Simulation summary

| Formula | Symmetry | Theory | Shear elastic modulus [GPa] | E [GPa] |
|---|---|---|---|---|
| HfGa₈In₂MnF₃₆ | C2 | DFT (r2SCAN) | 34 | 72 |
| TiGe₂O₆ | Pmn2₁ | DFT (r2SCAN) | 138 | 349 |
| Bi₂Ta₄Hf₂Na | I4/mmm | DFT (r2SCAN) | 25 | 67 |
| La₂Sr₂As₃ | R3̄m | r²SCAN+rVV10 | 19 | 47 |
| Sr2PtO4 | Pbam | DFT (r2SCAN) | 50 | 130 |
| Ti₄Cu₃LaO₁₂ | Im3̄ | DFT (r2SCAN) | 114 | 292 |
| Cu₃O₄ | P1̄ | DFT (r2SCAN) | 20 | 54 |
| Sn₂NaSb₂ | R3m | r²SCAN+rVV10 | 11 | 29 |